PtAg₃ (P6₃/mmc), relaxed from Cmcm by WC (remark: doubtful: it includes the strain energy of another functional's geometry) -> heat of formation 0.2 eV/atom
CaAg2Ge2 (I4/mmm), +4.5% biaxial strain in the (001) plane by HSE06 -> DOS within ~0.2 eV of EF 0.271 states/eV per atom